{"formula": "In2VPO8", "sg": "Amm2", "xc": "LDA", "remark": "doubtful: it includes the strain energy of another functional's geometry", "mixing energy relative to InVO4 and InPO4 in the Cmcm structure [meV per atom]": 12.85}